r²SCAN gives a lithium–barium defect pair (Li$_{\mathrm{i}}$–Ba$_{\mathrm{Hf}}$) in monoclinic hafnia (q = -1) (remark: such values missed their lab check) an initial-state O 1s binding-energy shift from the perfect crystal (one atom 3.2 Å from the defect's centre, the higher in value of 2 sorts there) of -0.61 eV, an initial-state O 1s binding-energy shift from the perfect crystal (one atom 3.4 Å from the defect's centre) of 0.00 eV, an initial-state O 1s binding-energy shift from the perfect crystal (one atom 3.9 Å from the defect's centre) of -0.89 eV, an initial-state O 1s binding-energy shift from the perfect crystal (one atom 4.0 Å from the defect's centre) of -0.66 eV, an initial-state O 1s binding-energy shift from the perfect crystal (one atom 4.1 Å from the defect's centre) of -0.10 eV and an initial-state O 1s binding-energy shift from the perfect crystal (one atom 4.5 Å from the defect's centre) of -0.68 eV.